DFT results

Hf₃Nb₂Ga₃ (P6₃/mcm), r2SCAN-relaxed structure; r2SCAN + Boltzmann transport with a constant mean free path (remark: this method missed its lab check); apparent carrier density 1/(e·abs(⟨RH⟩)) at 295 K 0.803 ×10²² cm⁻³; Hall mobility μH at 295 K per nanometer of mean free path 2.49 cm²/(V s)
KRh₂P₂ (I4/mmm), r2SCAN-relaxed structure; LAK + Boltzmann transport with a constant mean free path (remark: the same calculation in r2SCAN missed its lab check; so anisotropic that a polycrystal's value can lie far from the mean; numerically unsure, as it hardly conducts in one direction); apparent carrier density 1/(e·abs(⟨RH⟩)) at 295 K 1.36 ×10²² cm⁻³
HfOs₂ (P6₃/mmc), r2SCAN-relaxed structure; HSE06 + Boltzmann transport with a constant mean free path (remark: the same calculation in r2SCAN missed its lab check); apparent carrier density 1/(e·abs(⟨RH⟩)) at 295 K 7.01 ×10²² cm⁻³; Hall mobility μH at 295 K per nanometer of mean free path 0.541 cm²/(V s)
ZrCuSiP (P4/nmm), r2SCAN-relaxed structure; r2SCAN + SOC + Boltzmann transport with a constant mean free path (remark: the same calculation in r2SCAN missed its lab check; so anisotropic that a polycrystal's value can lie far from the mean); apparent carrier density 1/(e·abs(⟨RH⟩)) at 295 K 0.745 ×10²² cm⁻³; Hall mobility μH at 295 K per nanometer of mean free path 2.62 cm²/(V s)
SrAuCd (Pnma), r2SCAN structure, axes b < a < c; PBEsol + Boltzmann transport with a constant mean free path (remark: the same calculation in r2SCAN missed its lab check); apparent carrier density 1/(e·abs(⟨RH⟩)) at 295 K 3.89 ×10²² cm⁻³; Hall mobility μH at 295 K per nanometer of mean free path 0.880 cm²/(V s)
Ti₂GeC MAX phase, r2SCAN-relaxed structure; HSE06 + Boltzmann transport with a constant mean free path (remark: the same calculation in r2SCAN missed its lab check); apparent carrier density 1/(e·abs(⟨RH⟩)) at 295 K 3.61 ×10²² cm⁻³; Hall mobility μH at 295 K per nanometer of mean free path 1.39 cm²/(V s)
RhGa₃ (Cmcm), crystal structure from r2SCAN, cell edges a, c, b in order of increasing length; LAK + Boltzmann transport with a constant mean free path (remark: the same calculation in r2SCAN missed its lab check); apparent carrier density 1/(e·abs(⟨RH⟩)) at 295 K 3.27 ×10²² cm⁻³; Hall mobility μH at 295 K per nanometer of mean free path 1.16 cm²/(V s)
Ta₂Si (I4/mcm), r2SCAN-relaxed structure; r2SCAN + SOC + Boltzmann transport with a constant mean free path (remark: the same calculation in r2SCAN missed its lab check); apparent carrier density 1/(e·abs(⟨RH⟩)) at 295 K 0.849 ×10²² cm⁻³; Hall mobility μH at 295 K per nanometer of mean free path 3.14 cm²/(V s)
Nb2C (P-3m1), r2SCAN structure; r2SCAN + SOC + Boltzmann transport with a constant mean free path (remark: the same calculation in r2SCAN missed its lab check; the lattice has imaginary phonons at 295 K in one or more functionals); apparent carrier density 1/(e·abs(⟨RH⟩)) at 295 K 0.319 ×10²² cm⁻³; Hall mobility μH at 295 K per nanometer of mean free path 7.32 cm²/(V s)
La₂PBr₂ (P3̄m1), r2SCAN-relaxed structure; r2SCAN + Boltzmann transport with a constant mean free path (remark: this method missed its lab check; without dispersion, so weakly bound layers or chains may lie too far apart; so anisotropic that a polycrystal's value can lie far from the mean; numerically unsure, as it hardly conducts in one direction); apparent carrier density 1/(e·abs(⟨RH⟩)) at 295 K 1.02 ×10²² cm⁻³
NiGe₂ (Cmce), r²SCAN geometry, cell setting with c < b < a; HSE06 + Boltzmann transport with a constant mean free path (remark: the same calculation in r2SCAN missed its lab check); apparent carrier density 1/(e·abs(⟨RH⟩)) at 295 K 9.21 ×10²² cm⁻³; Hall mobility μH at 295 K per nanometer of mean free path 0.548 cm²/(V s)
Zr₃O (R3̄c), r2SCAN-relaxed structure; LAK + Boltzmann transport with a constant mean free path (remark: the same calculation in r2SCAN missed its lab check; so anisotropic that a polycrystal's value can lie far from the mean); apparent carrier density 1/(e·abs(⟨RH⟩)) at 295 K 0.920 ×10²² cm⁻³; Hall mobility μH at 295 K per nanometer of mean free path 1.87 cm²/(V s)
InTaS₂ (P6̄m2), r2SCAN-relaxed structure; PBEsol + Boltzmann transport with a constant mean free path (remark: the same calculation in r2SCAN missed its lab check; so anisotropic that a polycrystal's value can lie far from the mean); apparent carrier density 1/(e·abs(⟨RH⟩)) at 295 K 1.46 ×10²² cm⁻³; Hall mobility μH at 295 K per nanometer of mean free path 1.91 cm²/(V s)
NiAs-type PtBi (P6₃/mmc), r2SCAN-relaxed structure; LAK + Boltzmann transport with a constant mean free path (remark: the same calculation in r2SCAN missed its lab check); apparent carrier density 1/(e·abs(⟨RH⟩)) at 295 K 4.74 ×10²² cm⁻³; Hall mobility μH at 295 K per nanometer of mean free path 1.32 cm²/(V s)
LiGe (I4₁/amd), r2SCAN-relaxed structure; HSE06 + Boltzmann transport with a constant mean free path (remark: the same calculation in r2SCAN missed its lab check); apparent carrier density 1/(e·abs(⟨RH⟩)) at 295 K 1.21 ×10²² cm⁻³; Hall mobility μH at 295 K per nanometer of mean free path 2.73 cm²/(V s)
C15 MgCu₂, r2SCAN-relaxed structure; LAK + Boltzmann transport with a constant mean free path (remark: the same calculation in r2SCAN missed its lab check); apparent carrier density 1/(e·abs(⟨RH⟩)) at 295 K 3.93 ×10²² cm⁻³; Hall mobility μH at 295 K per nanometer of mean free path 2.03 cm²/(V s)
ZrCuGa (P6₃/mmc), r2SCAN-relaxed structure; PBEsol + Boltzmann transport with a constant mean free path (remark: the same calculation in r2SCAN missed its lab check; the lattice has imaginary phonons at 295 K in one or more functionals); apparent carrier density 1/(e·abs(⟨RH⟩)) at 295 K 2.95 ×10²² cm⁻³; Hall mobility μH at 295 K per nanometer of mean free path 2.00 cm²/(V s)
La3Ga (Pm-3m), r2SCAN structure; LAK + Boltzmann transport with a constant mean free path (remark: the same calculation in r2SCAN missed its lab check; the lattice has imaginary phonons at 295 K in one or more functionals); apparent carrier density 1/(e·abs(⟨RH⟩)) at 295 K 4.19 ×10²² cm⁻³; Hall mobility μH at 295 K per nanometer of mean free path 1.31 cm²/(V s)
Lu₂Pt (Pnma), relaxed using the r2SCAN functional, b the shortest axis and c the longest; r2SCAN + SOC + Boltzmann transport with a constant mean free path (remark: the same calculation in r2SCAN missed its lab check; so anisotropic that a polycrystal's value can lie far from the mean); apparent carrier density 1/(e·abs(⟨RH⟩)) at 295 K 2.84 ×10²² cm⁻³; Hall mobility μH at 295 K per nanometer of mean free path 0.824 cm²/(V s)
BaPtSi (P2₁3), r2SCAN-relaxed structure; PBEsol + Boltzmann transport with a constant mean free path (remark: the same calculation in r2SCAN missed its lab check); apparent carrier density 1/(e·abs(⟨RH⟩)) at 295 K 0.452 ×10²² cm⁻³; Hall mobility μH at 295 K per nanometer of mean free path 3.19 cm²/(V s)
YPtSi (Pnma), r2SCAN structure, axes b < a < c; r2SCAN + SOC + Boltzmann transport with a constant mean free path (remark: the same calculation in r2SCAN missed its lab check; so anisotropic that a polycrystal's value can lie far from the mean); apparent carrier density 1/(e·abs(⟨RH⟩)) at 295 K 3.07 ×10²² cm⁻³; Hall mobility μH at 295 K per nanometer of mean free path 1.14 cm²/(V s)
ordered ZrSb₀.₅P₀.₅ (P6₃/mmc), r2SCAN-relaxed structure; HSE06 + Boltzmann transport with a constant mean free path (remark: the same calculation in r2SCAN missed its lab check); apparent carrier density 1/(e·abs(⟨RH⟩)) at 295 K 0.446 ×10²² cm⁻³; Hall mobility μH at 295 K per nanometer of mean free path 3.54 cm²/(V s)
MgPd2 (Pnma), r2SCAN structure, axes b < a < c; HSE06 + Boltzmann transport with a constant mean free path (remark: the same calculation in r2SCAN missed its lab check; so anisotropic that a polycrystal's value can lie far from the mean); apparent carrier density 1/(e·abs(⟨RH⟩)) at 295 K 2.10 ×10²² cm⁻³; Hall mobility μH at 295 K per nanometer of mean free path 1.69 cm²/(V s)
Li₇Ge₂ (Cmmm), crystal structure from r2SCAN, cell edges c, a, b in order of increasing length; HSE06 + Boltzmann transport with a constant mean free path (remark: the same calculation in r2SCAN missed its lab check; so anisotropic that a polycrystal's value can lie far from the mean); apparent carrier density 1/(e·abs(⟨RH⟩)) at 295 K 2.01 ×10²² cm⁻³; Hall mobility μH at 295 K per nanometer of mean free path 0.617 cm²/(V s)